Simulation summary

| Compound | Case | Functional | Remark | Interatomic distance of the newly created Co-S bond in the reaction product [angstrom] | Interatomic distance of the newly created H-O bond in the reaction product [angstrom] |
|---|---|---|---|---|---|
| silanol-terminated SiO$_{2}$(101) in the α-cristobalite structure, α$_{OH}$ = 4.9 OH/nm² (single silanols only) | reaction O-Co(iPr-amd)* + H2S → O-Co(SH)* + HiPr-amd (co-reactant's ligand exchange; following O-H* + Co(iPr-amd)2 → O-Co(iPr-amd)* + HiPr-amd; the grafted Co is bonded to one O and one OH of the surface; iPr-amd = N,N'-diisopropylacetamidinato), slab model with a 1.63 nm² lateral cell | r²SCAN+rVV10 | the reference surface isn't in its lowest form; the reference surface relaxed to a lower form | 2.18 | 0.96 |